Computed values

At the r2SCAN+rVV10 level, a tungsten interstitial in alpha-Sb2Te3 shows a r_min(W–Te), charge state q = 0 of 2.48 Å.